With HSE06 on r2SCAN geometries, we obtain for a Ga atom (neighbours O at 1.87, 1.93, 1.98 and 2.10 Å; H at 1.54 Å; nearest metal Ga at 2.89 Å; 1.54 Å from the defect) at an O vacancy holding one H (charge -1; as H on metal; the missing O was bonded to 3 Ga; nearest metals Ga at 1.6 Å, Ga at 1.7 Å, Ga at 2.2 Å, Ga at 3.2 Å and Ga at 3.3 Å) in amorphous gallium-zinc oxide (5:1 Ga:Zn) (remark: such values missed their lab check; a learned potential made the glass; metals trap two of the electrons) a ⁷¹Ga quadrupolar coupling constant C_Q of -27.0 MHz and a quadrupolar asymmetry parameter ηQ of 0.29.

Calculations on a Ga atom (bonded to 5 O at 1.85 to 2.00 Å) in amorphous indium-gallium oxide (1:5 In:Ga) (melt-quench model no. 8, without defects) with HSE06 on r2SCAN geometries (remark: such values missed their lab check; a learned potential made the glass) yield a ⁷¹Ga quadrupolar coupling constant C_Q of 12.6 MHz.